[DFT-HSE06] Fe2 Sb3 [R-3c, no. 167], (10-11)-oriented surface, 7.8 Å thick: calculated band gap = 0.0 eV
[DFT-r2SCAN] TiAu2 [I4/mmm], (101) surface, 6.3 Å film: mean distance to the nearest neighbour = 2.676 Å, distance between the film's outermost nuclei = 5.412 Å, shortest distance between two atoms = 2.667 Å
[DFT-PBEsol] Al4 Pd5 Ta1 [P4/mmm, no. 123], (110)-oriented surface, 6.3 Å thick: work function = 4.7 eV
[PET-OMAD-S (machine-learned potential)] Cu1 La2 Si1 [R3m, no. 160] (remark: doubtful: it relaxed to a cell whose proportions differ from the given one's by over 8%): energy of formation = -0.5 eV/atom
[DFT-r2SCAN] F1 Ge1 Sr1 [R-3m, no. 166], (11-20)-oriented surface, 4.1 Å thick: ionization energy = 3.5 eV
[BEEF-vdW] RuNi3Al4 [P4/mmm], Fe substituting for Ni (next to 8 Al and 6 Ni), 1 in 12 (remark: doubtful: it includes the strain energy of another functional's geometry): substitution energy = 0.4 eV
[r²SCAN+SOC] Pt7Ag5 [P2/m], (100) surface, 17.8 Å film: work function = 5.2 eV
[MS-PBEl] Ag4 Hf1 Mg5 [P4/mmm, no. 123], (110)-oriented surface, 8.9 Å thick: density of states within about 0.2 eV of the Fermi level = 0.541 states/eV per atom
[DFT-r2SCAN] Nb1 Si2 Zr2 [P4/mbm, no. 127]: energy of formation = -0.9 eV/atom
[EAM (force field)] Al4 Ni1 Pt7 [Pm, no. 6] (remark: doubtful: it relaxed to a cell whose proportions differ from the given one's by over 8%): volume = 15 Å³/atom
[DFT-PBEsol] Mo1 Pt1 [P4/mmm, no. 123], (101)-oriented surface, 11.3 Å thick: work function = 5.1 eV
[rev-vdW-DF2] TaSnS4 [C2/m], sheet, 2 layers (remark: doubtful): work function = 6.0 eV
[DFT-PBEsol] Au1 Ba1 Mg2 [R3m, no. 160]: bulk modulus = 32 GPa
[r²SCAN+D3(BJ)-ATM] M'-type YTaO4, antimony atom occupying a tantalum lattice site, 1 out of 4: substitution energy = 5.7 eV
[DFT-HSE06] Cu1 Rh2 [P-3m1, no. 164], neutral copper on the rhodium site, Rh-rich limit, 27-atom supercell (remark: doubtful: it includes the strain energy of another functional's geometry): defect formation energy = -0.1 eV
[DFT-r2SCAN] Cu1 Mg2 Sc1 [P4mm, no. 99], zinc atom occupying a magnesium lattice site (4-fold site), 12.5% Zn-doped: density of states within about 0.4 eV of the Fermi level = 0.544 states/eV per atom
[DFT (LDA)] RuPtNi2Al2 [P4mm], (110) surface, 3.9 Å film: density of states within about 0.2 eV of the Fermi level = 0.864 states/eV per atom
[DFT-PBEsol] N5 Nb3 Ta1 V1 [Amm2, no. 38], neutral niobium vacancy (site 3 of 3), 50 atoms per supercell: density of states within about 0.4 eV of the Fermi level = 0.224 states/eV per atom
[DFT-r2SCAN] IrB3 [P-6m2]: volume = 8 Å³/atom
[DFT-HSE06] C4 Nb1 Ta2 Ti1 [I-4m2, no. 119], (100)-oriented surface, 6.6 Å thick (remark: doubtful: it includes the strain energy of another functional's geometry): surface energy = 1.7 J/m2
[DFT-r2SCAN] Co2 Cu5 Ni6 Pt1 [Cm, no. 8]: net moment = 0.6 μB/atom
[DFT-r2SCAN] Fe2 Ga1 Y2 [P2/m, no. 10]: density of states within about 0.4 eV of the Fermi level = 0.819 states/eV per atom
[DFT-HSE06] Au1 Pd1 [Pmma, no. 51], (100)-oriented surface, 4.7 Å thick: calculated band gap = 0.0 eV
[r²SCAN+SOC] Ag1 Cu2 Pt1 [P4/mmm, no. 123], (110)-oriented surface, 3.9 Å thick (remark: doubtful): work function = 5.0 eV
[DD-r²SCANH] InWO4F [C2/m]: calculated widest gap near the Fermi level = 8.443 eV, calculated gap between filled and empty levels = 8.443 eV
[rev-vdW-DF2] Cd3 Te5 Zn2 [I-4m2, no. 119]: mean electron mass = 0.06 m_e
[DFT-r2SCAN] In2 Ir1 Mg4 Ni1 [P-6m2, no. 187], manganese atom occupying a magnesium lattice site (next to 3 In, 3 Ir, 4 Mg and 1 Ni), 1 out of 16: density of states within about 0.4 eV of the Fermi level = 0.454 states/eV per atom, spin polarisation near the Fermi level = -1.07 %, net spin moment of the cell = 3.993 μB, largest spin moment on one atom = 4.130 μB
[r²SCAN+rVV10] fcc Fe, substitutional zinc dopant, 1 out of 27: density of states within about 0.4 eV of the Fermi level = 0.819 states/eV per atom, spin polarisation near the Fermi level = -66.01 %, net spin moment of the cell = 73.04 μB, largest spin moment on one atom = 2.927 μB
[DFT-HSE06] Ba1 F6 Ni1 [R-3m, no. 166]: energy of formation = -2.6 eV/atom
[DFT-r2SCAN] Al2 Y3 Zn1 [P4/mmm, no. 123], neutral zinc vacancy, 24 atoms per supercell: density of states within about 0.4 eV of the Fermi level = 0.571 states/eV per atom
[DFT-HSE06] antiperovskite Ba3SnO [Pm-3m, no. 221], selenium atom occupying an oxygen lattice site, 1 out of 8: calculated gap between filled and empty levels = 0.000 eV
[DFT-r2SCAN] Ti2AlC MAX phase [P63/mmc], Mn substituting for Al, 25% Mn: lattice constant a = 3.043 Å, lattice constant c = 13.77 Å, mean distance from the doped site to its 12 nearest neighbours = 2.956 Å, change in volume per atom = -0.408 %